Compound; System; Theory; Result
gaseous NbF2; -; PBE0-D3(BJ); "Nb-F bond distance, center to ligand 1.872 Å; IAO atomic charge at the Nb center 1.01 e; Bader charge of the central Nb atom 1.42 e"
intermediate complex in the ligand exchange NbF₅ + TiCl₄ → NbClF₄ + TiCl₃F in the gas phase; singlet, both breaking and forming bonds present; ωB97X-D3(BJ); "Nb-F internuclear distance for the bond broken in going from reactants to products 2.00 Å; Mayer bond order (MBO) of the Nb–F bond cleaved during the reaction 0.48; Ti-Cl internuclear distance for the bond broken in going from reactants to products 2.36 Å; Mayer bond order (MBO) of the Ti–Cl bond cleaved during the reaction 0.68; Nb-Cl bond distance (bond that forms during the reaction) 2.58 Å; Mayer bond order of the Nb–Cl bond formed in the reaction 0.49"
NbF₅ + Al(CH₃)₃ → Nb(CH₃)F₄ + Al(CH₃)₂F (gas-phase ligand exchange); -; ωB97X-D3(BJ); "reacting Nb-F bond length in reactant 1 1.87 Å; Mayer bond order in reactant 1 of the Nb–F bond involved in the reaction 0.93; Hirshfeld partial charge on the Nb atom of the first reactant 1.16 e; Al–C bond length (reacting bond, second reactant) 1.96 Å; Mayer bond order (MBO) of the reactive Al–C bond in the second reactant 1.05; Hirshfeld (stockholder) charge of aluminum in the second reactant 0.59 e"
saddle point for the gas-phase NbF₅ + HI → NbF₄I + HF protonolysis reaction; via the spin-singlet route; ωB97X-D3(BJ); "breaking Nb–F bond length 2.05 Å; bond order (Mayer) of the Nb–F bond undergoing cleavage 0.52; breaking H–I bond length 1.81 Å; bond order (Mayer) of the H–I bond undergoing cleavage 0.59; d(Nb–I) of the forming bond 2.93 Å; Mayer bond order of the forming Nb-I bond 0.63"
pre-reactive complex for gas-phase ligand exchange between NbF₅ and SiH₃N(CH₃)₂ to give Nb(N(CH₃)₂)F₄ and SiH₃F; singlet spin state; ωB97X-D3(BJ); "Nb-F internuclear distance for the bond broken in going from reactants to products 1.88 Å; Mayer bond order (MBO) of the Nb–F bond cleaved during the reaction 0.87; Si-N internuclear distance for the bond broken in going from reactants to products 1.80 Å; Mayer bond order (MBO) of the Si–N bond cleaved during the reaction 0.86; Nb-N bond distance (bond that forms during the reaction) 2.35 Å; Mayer bond order of the Nb–N bond formed in the reaction 0.38"
gas-phase reaction between NbF₅ and SiCl₃ yielding NbF₄ and SiCl₃F by abstraction; -; ωB97X-D3(BJ); "reacting Nb-F bond length in reactant 1 1.87 Å; Mayer bond order in reactant 1 of the Nb–F bond involved in the reaction 0.93; Hirshfeld partial charge on the Nb atom of the first reactant 1.16 e"
precursor complex in the gas-phase ligand metathesis of NbF₅ with AlH(CH₃)₂ giving NbHF₄ and Al(CH₃)₂F; singlet spin state; ωB97X-D3(BJ); "Nb-F internuclear distance for the bond broken in going from reactants to products 2.09 Å; Mayer bond order (MBO) of the Nb–F bond cleaved during the reaction 0.37; Al-H internuclear distance for the bond broken in going from reactants to products 1.58 Å; Mayer bond order (MBO) of the Al–H bond cleaved during the reaction 0.96; Nb-H bond distance (bond that forms during the reaction) 3.99 Å; Mayer bond order of the Nb–H bond formed in the reaction 0.00"
homogeneous gas-phase silylation step NbF₅ + SiH₂Cl₂ → Nb(SiHCl₂)F₄ + HF; -; ωB97X-D3(BJ); "reacting Nb-F bond length in reactant 1 1.87 Å; Mayer bond order in reactant 1 of the Nb–F bond involved in the reaction 0.93; Hirshfeld partial charge on the Nb atom of the first reactant 1.16 e; H–Si bond length (reacting bond, second reactant) 1.47 Å; Mayer bond order (MBO) of the reactive H–Si bond in the second reactant 0.94"
post-reaction complex of the ligand exchange NbF₅ + Si₂H₆ → NbHF₄ + SiH₃SiH₂F in the gas phase; singlet spin state; ωB97X-D3(BJ); "Nb-F internuclear distance for the bond broken in going from reactants to products 2.36 Å; Mayer bond order (MBO) of the Nb–F bond cleaved during the reaction 0.18; Si-H internuclear distance for the bond broken in going from reactants to products 2.60 Å; Mayer bond order (MBO) of the Si–H bond cleaved during the reaction 0.00; Nb-H bond distance (bond that forms during the reaction) 1.75 Å; Mayer bond order of the Nb–H bond formed in the reaction 0.93"
NbF₅ + Si₂H₆ → NbHF₄ + SiH₃SiH₂F (gas-phase ligand exchange); -; ωB97X-D3(BJ); "reacting Nb-F bond length in reactant 1 1.87 Å; Mayer bond order in reactant 1 of the Nb–F bond involved in the reaction 0.93; Hirshfeld partial charge on the Nb atom of the first reactant 1.16 e; Si–H bond length (reacting bond, second reactant) 1.49 Å; Mayer bond order (MBO) of the reactive Si–H bond in the second reactant 0.95; q_Hirshfeld(Si) at the reaction site in reactant 2 0.2 e"
gaseous NbF4(OiPr); -; PBE0-D3(BJ); "Nb-F bond distance, center to ligand 1.867 Å; Nb-O bond distance, center to ligand 1.802 Å; IAO atomic charge at the Nb center 2.09 e; Bader charge of the central Nb atom 3.06 e"
gaseous NbFCl3; name: trichlorofluoroniobium; ωB97X-D3(BJ); "Nb–F distance 1.847 Å; Nb(center)–Cl(ligand) distance 2.270 Å; smallest Cl–Nb–Cl valence angle 105 deg; widest Cl–Nb–Cl angle 112 deg; minimum Cl-Nb-F angle 105 deg; largest ∠Cl–Nb–F 124 deg"